Calculated properties

Compound & Case & Method & Remark & Result \\
\hline
corundum (aluminium oxide) & silver dopant on an aluminum site (Ag$_{Al}$), charge 0, spin 1, about C3 symmetry, nucleus: Al with 6 O at 1.86 to 1.99 Å, 2.72 Å from the atom with the most spin & HSE06 hybrid DFT & - & ²⁷Al nuclear quadrupole coupling constant (NQCC) 3.25 MHz; EFG asymmetry parameter η 0.00; Voronoi spin population of the atom -0.005 electrons; PAW-sphere s spin population of the atom -0.001 electrons; p-projected spin magnetization within the atom's PAW sphere -0.002 electrons; N$_{d}$↑ − N$_{d}$↓ in the atom's PAW sphere -0.001 electrons \\
the reaction Al(C2H5)3* → Al(C2H5)2* + C2H5* on Al/Ni-terminated NiAl(110) precovered with 0.6 iPr-amd per nm² & 1.64 nm² cell, iPr-amd: N,N'-diisopropylacetamidinate & harmonic transition-state theory on r²SCAN+rVV10//rev-vdW-DF2 & the same calculation in rev-vdW-DF2 missed its lab check on clean surfaces' barriers; may be too fast, as any rise to the separated fragments isn't counted & base-10 logarithm of the forward reaction rate constant in s⁻¹ at 200 °C 9.8; base-10 logarithm of the forward reaction rate constant in s⁻¹ at 300 °C 10.3; base-10 logarithm of the forward reaction rate constant in s⁻¹ at 400 °C 10.7; log10(reaction probability per collision from the gas) at 300 °C, site blocking by the layer ignored 0.0 \\